rhombohedral Au$_{2}$Sr$_{3}$ (space group R$\bar{3}$) | r²SCAN | real part of the relative permittivity at 633 nm: -10 | imaginary permittivity ε″ at 633 nm: 9.3
monoclinic Pb$_{3}$Na$_{2}$Te$_{4}$ (space group C2/m) | HSE06 | calculated E$_{gap}$: 1.74 eV